DFT results

Q: What does rev-vdW-DF2 give for an ordered monolayer of the phosphonic acid C10H6F17O3P (R-PO(OH)2 → RPO3H* + ½ H2, R = 1H,1H,2H,2H-perfluorodecyl) on clean rhenium (0001) surface (3.81 molecules/nm², 1 per cell) (remark: this kind of calculation missed its lab check; such tilts were far too large)?
A: The angle between the chain axis and the surface normal is 33 deg.